Simulation summary

At the PET-MAD corrected by r2SCAN+U, by classical dynamics level, La2MgNiO6 (space group R-3) (element: O, temperature: 1200, vacancies: 2) (remark: an upper limit) shows a log10 of the O tracer diffusion coefficient (or its upper bound) at 1200 K with 2% O vacancies, from MD with a DFT-corrected potential of -8.31 cm²/s and a log₁₀ of the 1200 K O ionic conductivity σ (O vacancy fraction 2%, may be an upper limit) of -2.83 log₁₀ of S/cm.